First-principles data

## short-circuited TiN(111)/Pca2_1-Hf₀.₅Zr₀.₅O₂(001)/TiN(111) heterostructure with each electrode terminated by its Ti plane, 8 cation planes thick, ordered alloy, rock-salt TiN strained to fit the film, abrupt single-domain model, polarization counted from cubic fluorite, with 1/2 O removed and 1/2 F added for each outermost cation at its top interface, at the top electrode
RPBE on r2SCAN+rVV10 geometries results
remark: the same calculation in r2SCAN+rVV10 missed its lab check; includes any change in the interface's bonding
Φn(P away from electrode) − Φn(P toward electrode): 0.12 eV

## a shorted capacitor of wurtzite AlN (0001) between Ru(0001) electrodes, 16 cation planes thick, hcp Ru strained to fit the film, abrupt single-domain model
RPBE on r2SCAN+rVV10 geometries results
remark: the same calculation in r2SCAN+rVV10 missed its lab check; sensitive to the k-mesh; includes any change in the interface's bonding
Φn(P away from electrode) − Φn(P toward electrode): -0.15 eV

## short-circuited MIM structure (insulator: wurtzite Al₀.₈₆Sc₀.₁₄N(0001), electrodes: WSi₂(110)), 8 cation planes thick, ordered alloy with zigzag chains of the rarer cation, tetragonal WSi2 strained to fit the film, abrupt single-domain model
r2SCAN+rVV10 results
remark: this method missed its lab check; the electrode is strained by up to 7.7%; an electrode reconstructed; includes any change in the interface's bonding
Φn(P away from electrode) − Φn(P toward electrode): -0.43 eV
screening length λ_eff: -0.015 angstrom

## wurtzite Al₀.₆₇Sc₀.₃₃N(0001) thin-film capacitor with its top and bottom Mo(110) electrodes shorted together, 8 cation planes thick, ordered alloy with zigzag chains of the rarer cation, bcc Mo strained to fit the film, abrupt single-domain model, with 1/3 H added for each outermost cation at its top interface, at the bottom electrode
PBEsol with a finer k-mesh on r2SCAN+rVV10 geometries results
remark: the same calculation in r2SCAN+rVV10 missed its lab check; includes any change in the interface's bonding
Φn(P away from electrode) − Φn(P toward electrode): -0.28 eV

## wurtzite ZnO(0001) thin-film capacitor with its top and bottom Ta(110) electrodes shorted together, thickness 8 cation planes, bcc Ta lattice-matched to the film, single-domain
RPBE on r2SCAN+rVV10 geometries results
remark: the same calculation in r2SCAN+rVV10 missed its lab check; an electrode reconstructed; an interface reacted; a band edge is near the Fermi level in r2SCAN+rVV10, so carriers may spill into the film; includes any change in the interface's bonding
Φn(P away from electrode) − Φn(P toward electrode): -0.56 eV

## a shorted capacitor of polar (Pca21) ZrO2 (001) between Mo(110) electrodes, 8 cation planes thick, bcc Mo strained to fit the film, abrupt single-domain model, polarization counted from cubic fluorite, with 1/2 O removed for each outermost cation at its top interface, at the bottom electrode
RPBE on r2SCAN+rVV10 geometries results
remark: the same calculation in r2SCAN+rVV10 missed its lab check; includes any change in the interface's bonding
Φn(P away from electrode) − Φn(P toward electrode): -0.03 eV

## a shorted capacitor of polar (Pca21) ZrO2 (001) between N-ended VN(111) electrodes, 8 cation planes thick, rock-salt VN strained to fit the film, abrupt single-domain model, polarization counted from cubic fluorite
PBEsol on r2SCAN+rVV10 geometries results
remark: the same calculation in r2SCAN+rVV10 missed its lab check; the electrode is strained by up to 5.0%; an electrode reconstructed; includes any change in the interface's bonding
Φn(P away from electrode) − Φn(P toward electrode): -0.83 eV

## wurtzite Al₀.₇₅Sc₀.₂₅N(0001) thin-film capacitor with its top and bottom V(110) electrodes shorted together, d = 8 cation planes, chain-ordered alloy (zigzag chains of the minority cation), bcc V with in-plane lattice fixed to the film's, single domain
r2SCAN+rVV10 results
remark: this method missed its lab check; the electrode is strained by up to 5.3%; an interface reacted; includes any change in the interface's bonding
Φn(P away from electrode) − Φn(P toward electrode): -0.60 eV
screening length λ_eff: -0.022 angstrom